First-principles data

Task: estimate the transition-state theory on r2SCAN+rVV10 result for isolated Zn(ads) at step B (triangular microfacet) of Au(111) (remark: this method missed its lab check on barriers; only a scale, as the barrier is under 3 kT).
Answer: hop frequency per pathway along the bottom of the step at 400 °C 1.8e+11 s⁻¹

Q: What does transition-state theory on RPBE with r2SCAN+rVV10's prefactor give for a single Fe adatom at a close-packed step of Cu(100) (remark: the same calculation in r2SCAN+rVV10 missed its lab check on barriers)?
A: The hop frequency per pathway along the bottom of the step at 25 °C is 2.2e+07 s⁻¹, the hop frequency per pathway along the bottom of the step at 100 °C is 2.3e+08 s⁻¹, the hop frequency per pathway along the bottom of the step at 250 °C is 3.4e+09 s⁻¹ and the hop frequency per pathway along the bottom of the step at 400 °C is 1.5e+10 s⁻¹.

Task: estimate the transition-state theory on PBEsol with r2SCAN+rVV10's prefactor result for a single Pt adatom at a B step (with a triangular microfacet) of Os(0001) (remark: the same calculation in r2SCAN+rVV10 missed its lab check on barriers).
Answer: hop frequency per pathway along the bottom of the step at 25 °C 0.037 s⁻¹, hop frequency per pathway along the bottom of the step at 100 °C 18 s⁻¹, hop frequency per pathway along the bottom of the step at 250 °C 20000 s⁻¹ and hop frequency per pathway along the bottom of the step at 400 °C 980000 s⁻¹

Task: estimate the transition-state theory on PBEsol result for isolated In(ads) at step B (triangular microfacet) of Hf(0001) (remark: the same calculation in r2SCAN+rVV10 missed its lab check on barriers).
Answer: hop frequency per pathway along the bottom of the step at 25 °C 1.8e+07 s⁻¹, hop frequency per pathway along the bottom of the step at 100 °C 1.8e+08 s⁻¹, hop frequency per pathway along the bottom of the step at 250 °C 2.4e+09 s⁻¹ and hop frequency per pathway along the bottom of the step at 400 °C 1e+10 s⁻¹

Q: What does transition-state theory on RPBE with r2SCAN+rVV10's prefactor give for a single Al adatom at a B step (with a triangular microfacet), with Zn in every second site of its edge, of Al(111) (remark: the same calculation in r2SCAN+rVV10 missed its lab check on barriers; the adatom is metastable, as it's lower once it enters or rearranges the surface; the added element's arrangement is assumed)?
A: The hop frequency per pathway along the bottom of the step at 25 °C is 1.2e+07 s⁻¹, the hop frequency per pathway along the bottom of the step at 100 °C is 1.5e+08 s⁻¹, the hop frequency per pathway along the bottom of the step at 250 °C is 2.7e+09 s⁻¹ and the hop frequency per pathway along the bottom of the step at 400 °C is 1.3e+10 s⁻¹.

Task: estimate the transition-state theory on r2SCAN+rVV10 with RPBE's prefactor result for a single Al adatom at a close-packed step of fcc Co(100) (remark: this method missed its lab check on barriers).
Answer: hop frequency per pathway along the bottom of the step at 25 °C 6.1e+06 s⁻¹, hop frequency per pathway along the bottom of the step at 100 °C 9.2e+07 s⁻¹, hop frequency per pathway along the bottom of the step at 250 °C 2.1e+09 s⁻¹ and hop frequency per pathway along the bottom of the step at 400 °C 1.1e+10 s⁻¹